{"compound": "rhombohedral BiAlO3", "system": "+2% biaxial strain in the (10-10) plane, other dimensions held", "method": "GW (G₀W₀@HSE06)", "computed smallest direct gap [eV]": 4.503}
{"compound": "La2 Ni2 O5", "space_group": "#55", "method": "r²SCAN", "formation energy [eV per atom]": -2.53}